DFT results

AlGa3Ni4La2 (P-4m2) by r2SCAN -> average Bader volume of La 21.2 Å³, average Bader volume of Ni 17.6 Å³, average Bader volume of Ga 16.7 Å³, average Bader volume of Al 10.9 Å³
Er3DyLi4S8 (R-3m) by r2SCAN -> average Bader volume of Li 3.9 Å³, average Bader volume of Dy 15.2 Å³, average Bader volume of Er 14.4 Å³, average Bader volume of S 30.8 Å³